{"formula": "one Se atom on free-standing graphene with a trivacancy", "xc": "transition-state theory on rev-vdW-DF2 on r2SCAN+rVV10 geometries", "remark": "not checked against measurements; bonds of the sheet break open; only between two bound sites, not for getting free; assumes that the spin changes freely; rough, by a factor of ten or more; no tunnelling", "base-10 logarithm of the through-sheet barrier-crossing rate in s⁻¹ (from the landing position, 25 °C)": -8.6, "base-10 logarithm of the through-sheet barrier-crossing rate in s⁻¹ (from the landing position, 400 °C)": 3.3}
{"formula": "antipolar o-ZrO2 (Pbca) with 6.25% of cation sites occupied by Al and 6.25% by V", "case": "fully relaxed, single Zr28Al2V2O64 SQS", "xc": "DFT (LDA)", "remark": "not checked against measurements", "total energy difference with respect to the monoclinic polymorph [meV per formula unit]": 39.9}
{"formula": "HfO2", "sg": "Pca21", "case": "Y on Hf's site next to interstitial H, charge +1, spin 1/2, about C1 symmetry, nucleus: Hf with 7 O at 2.05 to 2.22 Å, 2.15 Å from the atom with the most spin", "xc": "r2SCAN on HSE06 geometries", "remark": "the electron may be partly the host's own; the isotropic part lacks core polarization", "Hf-177 isotropic HFCC [MHz]": -19.9, "¹⁷⁷Hf anisotropic hyperfine parameter b (A∥ = a + 2b) [MHz]": 0.59}
{"formula": "reaction Al(CH3CH(CH2)CH3)2(hfac)* → Al(CH3CH(CH2)CH3)(hfac)* + CH3CH(CH2)CH3* on Al/Cu-terminated η2-CuAl(001) (axes b < c < a)", "case": "hfac: hexafluoroacetylacetonate", "xc": "harmonic transition-state theory on r2SCAN+rVV10//rev-vdW-DF2", "remark": "the same calculation in rev-vdW-DF2 missed its lab check on barriers; an earlier saddle may be higher", "decadic logarithm of the forward rate coefficient in s⁻¹ at 200 °C": 10.9, "decadic logarithm of the forward rate coefficient in s⁻¹ at 300 °C": 11.2, "decadic logarithm of the forward rate coefficient in s⁻¹ at 400 °C": 11.4, "log10 kb (s⁻¹ per site, unit coverages) at 300 °C": 3.8, "log10 of the probability of reaction per surface impingement from the gas at 300 °C": 0.0}
{"formula": "c-BN", "case": "N vacancy defect, total spin moment of 1 μB in the +2 charge state and 0 μB in the +1 charge state", "xc": "hybrid DFT (HSE06)", "configuration coordinate displacement ΔQ for the +2/+1 transition [amu^½ Å]": 1.03, "maximum atomic displacement between charge states +2 and +1 [Å]": 0.15}
{"formula": "Ru(0001), with a quarter layer of O in hcp hollows (2×2)", "case": "band of the symmetric C-H stretch of CH3 bonded to C (one mode per cell) at the reacting site after the step Pt(MeCp)Me3 → Pt(MeCp)Me2* + Me*, 1.0 nm² cell", "xc": "rev-vdW-DF2", "remark": "such values missed their lab check in r2SCAN+rVV10; the product may have lower forms", "harmonic wavenumber [cm^-1]": 2938}
{"formula": "Ni2Al3", "sg": "P-3m1", "case": "F trapped at a vacancy of Al, the lowest of the inequivalent Al sites", "xc": "DFT (r2SCAN)", "remark": "not checked against measurements; includes the vacancy's move to another kind of site", "log10 of the vacancy concentration per host atom required to trap 50% of the F at 100 °C": -11.0, "log10 of the vacancy concentration per host atom required to trap 50% of the F at 400 °C": -6.4, "log10 of the vacancy concentration per host atom required to trap 50% of the F at 800 °C": -4.3}
{"formula": "the reaction NH3* → NH2* + H* on Ru/Si-terminated CsCl-type RuSi(110) precovered with 6.2 N per nm²", "case": "0.97 nm² cell", "xc": "optB88-vdW//rev-vdW-DF2", "remark": "not checked against measurements; the surface itself rearranges; an adsorbed state may be short-lived", "reaction energy E_rxn, non-interacting separate adsorbates [eV]": 0.55}
{"formula": "amorphous Ga-Zn oxide (Ga:Zn = 1:5)", "case": "O atom (bonded to 1 Ga and 2 Zn; 3.69 Å from the defect) at interstitial H (charge -1; as a hydroxyl; nearest metals Zn at 2.4 Å, Zn at 2.5 Å, Zn at 2.5 Å, Zn at 2.6 Å and Ga at 2.8 Å)", "xc": "HSE06 on r2SCAN geometries", "remark": "such values missed their lab check; a learned potential made the glass; metals trap two of the electrons, and in HSE06 such forms are almost never as stable as charge +1; includes a lasting rearrangement of the glass", "C_Q(¹⁷O) [MHz]": 5.10}
{"formula": "dissociation of aqueous [Sr(C3H2O4)(H2O)7] into [Sr(C3H2O4)(OH)(H2O)5]⁻, H⁺ and H2O", "case": "ligand, in any protonation state: malonate", "xc": "ωB97M-V/C-PCM//B3LYP-D4 with no outer waters and a literature proton hydration energy", "remark": "the same calculation in ωB97M-V/SMD missed its lab check", "−log Ka at 25 °C": 17.4}
{"formula": "amorphous HfO2 film with TaN(001) top and bottom electrodes and 4.8 × 10¹⁴ cm⁻² of extra oxygen", "case": "Hf atom (bonded to 5 O at 2.01 to 2.07 Å; bonded to the added O; 2.8 Å into the amorphous HfO2 from the electrode's outer plane) at O on N's site (0.9 Å outside the electrode's outer plane) in a stack", "xc": "LAK ΔSCF on r2SCAN geometries", "remark": "atoms' shifts narrowly missed their lab check; one small model of the interface; the stack has a lower, rebuilt form; without the defect, a final state screened by an electron from the metal, up to 1 eV under the poorly screened one; a final state screened by an electron from the metal, up to 1 eV under the poorly screened one; the frozen core made Hf's shifts 21% too large in test molecules", "EB(Hf 4f, with defect) − EB(Hf 4f, same atom without defect) [eV]": -0.22}
{"formula": "adsorbate-free CoSi2(111) cut to expose an intact Si-Co-Si sandwich layer", "case": "I atom (bonded to Ti, and to Si of the surface) of intact adsorbed TiI4, coverage 0.91 × 10¹⁴ cm⁻²", "xc": "r2SCAN+rVV10", "remark": "partly dissociated, with a bond stretched by over 18%; at best metastable, as a reacted form is lower", "I-Ti bond distance [Å]": 2.70, "interatomic distance of the I-Si bond (adsorbate to substrate) [Å]": 2.83, "height h above the top non-H atom of the adsorbate-free slab [Å]": 2.8}